Calculated properties

When trigonal Ta4Mo2C3 (#156) (lattice fixed to that of Ta4Cr2C3) is calculated with PBEsol, the B_0 is 367 GPa.
When triclinic V3Se4 (#2) (uniaxial ε_[100] = +2.25%, ε_⊥ = 0) is calculated with HSE06 (remark: doubtful), the largest on-site spin moment is 1.942 Bohr magnetons.